Calculated properties

Crystal & Functional & Energy per unit interface area [J/m^2] \\
\hline
Zn/ZnO(0001) interface & r2SCAN & 0.69 \\
Mo3Ga/Ga2AsP(110) interface & r2SCAN & 1.34 \\